According to r2SCAN+rVV10, NaSb (10-2) [No. 14] has a surface energy of 0.33 J/m². According to r2SCAN, B6O3N4 [No. 43] has a density of 2.21 g/cm³, an energy above competing phases of 25 meV/atom and a cohesive energy of 6.79 eV/atom. According to r2SCAN, BeLi2Cl4 [No. 70] has a magnetic moment of 0.00 μB per atom. At the r2SCAN level, Sr2OTe [No. 129] shows a volume of 27.2 Å³ per atom. At the r2SCAN level, Cu5C2S [No. 1] shows a formation energy of -0.02 eV per atom. According to r2SCAN, KTcO5As [No. 15] has a magnetic moment of 0.00 μB per atom. At the r2SCAN level, SnCuTi2 [No. 129] shows a formation energy of -0.25 eV per atom. According to PBEsol, CoFe4B3 [No. 140] has a volume of 8.4 Å³ per atom.